{"formula": "orthorhombic AlGa3P3As", "sg": "Amm2, No. 38", "xc": "DFT (LDA)", "excess enthalpy over a mechanical mixture of Amm2 Ga4P3As and Amm2 Al4P3As [meV atom⁻¹]": -2.707}
{"formula": "orthorhombic Al2Ga2P3As", "sg": "Amm2, No. 38", "xc": "HSE03", "remark": "doubtful: it includes the strain energy of another functional's geometry", "excess enthalpy over a mechanical mixture of Amm2 Ga4P3As and Amm2 Al4P3As [meV atom⁻¹]": 2.256}